(cyclopentadienyl)tris(dimethylamido)hafnium adsorbed on amorphous Si3N4 with 4.3 F and 4.3 NH per nm² (1.16 nm² cell, gas at 10 Pa) was studied in transition-state theory on HSE06-D3(BJ)//r2SCAN+rVV10 (remark: not checked against measurements; one patch of a glass that a learned potential made; the adsorbed molecule has a nearly broken bond; the slab has a lower form), where its log10 of the fractional coverage of physisorbed or chemisorbed intact molecules in equilibrium with the gas at 250 °C, not counting reactions equals -8.1.
Within transition-state theory on optB88-vdW//r2SCAN+rVV10, N,N-dimethylaniline adsorbed on methylated amorphous SiO2 (a model of SiOCH), with 2.8 Si-CH3 and 1.4 OH per nm² (1.45 nm² cell, gas at 10 Pa) (remark: not checked against measurements; one patch of a glass that a learned potential made; the slab may have a lower form) is found to have a log10 of the fractional coverage of physisorbed or chemisorbed intact molecules in equilibrium with the gas at 250 °C, not counting reactions of -4.3.
Tetrakis(ethylmethylamido)hafnium adsorbed on a full inhibitor layer of 3-hexyne (bound by hexyne → C6H9* + ½ H2; 3.2 per nm²) on clean (0001) surface of ruthenium (1.57 nm² periodic slab, gas held at 10 Pa) was studied in transition-state theory on rev-vdW-DF2//r2SCAN+rVV10 (remark: not checked against measurements; with estimated vibrations), where its log10 of the fractional coverage of physisorbed or chemisorbed intact molecules in equilibrium with the gas at 250 °C, not counting reactions equals -10.7.
Bis(tert-butylimido)bis(dimethylamido)molybdenum adsorbed on a full inhibitor layer of acetic acid (bound by AcOH → C2H3O2* + ½ H2; 7.4 per nm²) on bare W(110) (1.48 nm² cell, gas at 10 Pa) was studied in transition-state theory on r2SCAN+rVV10 (remark: not checked against measurements; with estimated vibrations), where its log10 of the fractional coverage of physisorbed or chemisorbed intact molecules in equilibrium with the gas at 250 °C, not counting reactions equals -10.1.